crystal & space group & theory & remark & formation energy [eV/atom] & observed \\
\hline
Ta2O5 & I4/mmm & r2SCAN & doubtful: it includes the strain energy of another functional's geometry & -2.9 & Ta2O5 (phase not stated): formation enthalpy -489 kcal/mol (298 K) \\